Computed values

The (041) surface of Mg2Pd5Te (space group Pbam) was studied in r2SCAN, where its work function equals 4.4 eV.

Mg$_{36}$TcIr$_{17}$ (space group P4/mmm) was studied in r2SCAN, where its largest atomic moment equals 2.00 μB, its magnetisation equals 0.00 T, its size of the spin polarisation at Fermi level equals 0.00 % and its lead of parallel spins over the best other order equals -14 meV per magnetic atom.

Within r²SCAN+rVV10, erniggliite (Tl$_2$SnAs$_2$S$_6$) is found to have a net magnetic moment of 0.0 μB/atom.

Within DD-r²SCANH with spin-orbit coupling, Ra$_5$Nb$_4$O$_{15}$ (space group P$\bar{3}$m1) is found to have an excess of the least direct gap over the band gap by DD-r2SCANH of 0.04 eV.

Within r2SCAN, uranium trialuminide (UAl$_3$) (space group Pm$\bar{3}$m) is found to have a largest atomic moment of 2.31 μB, a magnetisation of 0.00 T, a size of the spin polarisation at Fermi level of 0.00 % and a lead of parallel spins over the best other order of -150 meV per magnetic atom.

N$_8$Te$_6$ (space group R$\bar{3}$) (without spin polarization) was studied in r2SCAN, where its computed least direct gap equals 1.98 eV.

Within r2SCAN, YCoSn (space group Pnma) is found to have a largest atomic moment of 1.66 μB, a magnetisation of 0.00 T, a size of the spin polarisation at Fermi level of 0.00 % and a lead of parallel spins over the best other order of -52 meV per magnetic atom.

Within r2SCAN, GaSiO$_3$ (space group P$\bar{3}$1m) is found to have a depth of the self-trapped electron's level of 1.33 eV and an electron self-trapping energy of 0.11 eV.

Within r2SCAN, the (302) surface of SrPt2As2 (space group P21/c) is found to have a surface energy of 0.7 J/m2.

Within LDA, Ag2CuSbTe4 (space group I-42m) (compare: mixture) is found to have a volume in LDA of 29.29 Å³ per atom and a formation energy in LDA of 0.041 eV per atom.

Within r²SCAN+rVV10, Mg$_2$In$_2$S$_5$ (space group P$\bar{3}$m1) is found to have an exfoliation energy of 16.2 meV/Å² and an exfoliation energy without the dispersion term of 3 meV/Å².

BaRh$_4$As$_{12}$ (space group Im$\bar{3}$) was studied in r²SCAN+rVV10, where its formation energy equals -0.6 eV/atom.